1. bare cubic TaN(100), distorted, C atom (bonded to 3 H and C; one of 2 alike) of intact adsorbed AlMe2(OiPr), coverage 0.65 per nm²: r2SCAN on r2SCAN+rVV10 geometries (remark: the thin slab distorts; the surface is metastable, as it has a lower form) Bader charge of C (ground state) -0.04 e, range of the initial-state C 1s shifts over the like atoms (highest less lowest) 0.18 eV
2. h-BN in P63/mmc, Al on B's site next to N on B's site, at the measured lattice, charge +1, spin 1/2, about C1 symmetry, nucleus: Al with 4 N at 1.74 to 2.04 Å, part of the defect, 2.75 Å from the atom with the most spin: r2SCAN on HSE06 geometries (remark: the sign means little, as η is near 1) quadrupole coupling eQVzz/h of ²⁷Al 12.8 MHz
3. fluorine-passivated Si(100)-2×1 surface with one fluorine atom on each dimer atom, etch step (*Si)2CF2 → the surface without it + CF2(g) (CF2 leaving; once the site has reacted with 1 F2; C in place of the reacting Si atom), simulation cell of 1.18 nm²: HSE06-D3(BJ)//r2SCAN+rVV10 (remark: r2SCAN+rVV10 missed its lab check on desorption) reaction energy (to the separated products) 3.37 eV
4. short-circuited metal-insulator-metal stack (metal: Pt(111), insulator: wurtzite Al<sub>0.67</sub>Sc<sub>0.33</sub>N(0001)), 8 cation planes thick, ordered alloy with zigzag chains of the rarer cation, fcc Pt strained to fit the film, single domain, with 1/3 O added for each outermost cation at its top interface: PBEsol on r2SCAN+rVV10 geometries (remark: not checked against measurements; an interface reacted) difference between the polarities in the two interfaces' mean electron barrier (polarized up minus down) -0.54 eV, energy difference between the polarities (polarized up minus down) 0.04 J/m²
5. bare W(110), surface W atom (bonded to 10 W, and to Co of the adsorbate; level with the adsorbate-free surface's top heavy atom; one of 4 alike) beside the adsorbed product of the step CoCp2 → Co(C5H5)* + C5H5*, coverage 0.88 per nm²: r2SCAN ΔSCF on r2SCAN+rVV10 geometries (remark: its lab check passed, but had no case like this; the product may have lower forms) core-level W 4f7/2 binding energy (from the Fermi level, calibrated to one measured line) 31.23 eV, core-level W 4f7/2 binding-energy shift (relative to the substrate's own line) -0.16 eV, initial-state part of the W 4f7/2 shift (relative to the substrate's own line) -0.10 eV, final-state (screening) part of the W 4f7/2 shift (relative to the substrate's own line) -0.06 eV
6. In<sub>2</sub>O<sub>3</sub>(111) (bixbyite, hydroxylated, bridging OH: 3.4 nm⁻²), Cl atom (bonded to In of the surface) of reacted HfCl4 (split into Cl3Hf (on In and O) and Cl (on In)), areal coverage of 0.56 per square nanometer: HSE06 ΔSCF on r2SCAN+rVV10 geometries (remark: not checked against measurements; other products may be lower) core-level Cl 2p3/2 binding-energy shift (relative to Cl bonded to Hf in gaseous HfCl4) -4.14 eV
7. aqueous conversion of [Y(C6H5O2)(H2O)6]²⁺ (dodecahedral, singlet, ligand bound by 1 phenolic O and 1 phenolic OH, protonated at coordinated phenolic O) to [Y(C6H5O2)(H2O)5]²⁺ (capped trigonal prismatic, singlet, ligand bound by 1 phenolic O and 1 phenolic OH, protonated at coordinated phenolic O), balanced by liquid water; ligand, in any protonation state: catecholate: ωB97M-V/SMD//B3LYP-D4 with no outer waters (remark: not checked against measurements) standard Gibbs energy change at 25 °C 6.6 kJ/mol
8. reaction Si2H6* → 2 SiH3* on Co/Si-terminated CoSi(100) precovered with 1.9 (EtCp) per nm², in-plane cell area 1.56 nm²: r2SCAN+rVV10//rev-vdW-DF2 (remark: not checked against measurements; it may split as it lands; the slab's lower magnetic state isn't used) reaction energy (each species adsorbed separately) -0.52 eV